- CoNiSi₄ [Pmmn, orthorhombic], (1 0 0) surface, d_slab = 7.5 Å: DFT-LDA density of states within about 0.2 eV of the Fermi level 0.449 states/eV per atom